| formula | system | functional | remark | harmonic frequency [cm⁻¹] |
|---|---|---|---|---|
| (101)-oriented alpha-cristobalite SiO2 with 4.9 Q3 Si-OH surface sites per nm² | band of the torsion of NH2 bonded to Hf (mixed with the bend of OH bonded to Hf and Si; one mode per cell) at the reacting site after the step O-HfBr3* + NH3 → O-HfBr2(NH2)* + HBr (earlier: HfBr4 binds at O-H and loses Br as HBr), A_cell = 1.6 nm² | r2SCAN+rVV10 | such values missed their lab check in r2SCAN+rVV10; the product may have lower forms; less sure, as it couples to atoms that were held | 433 |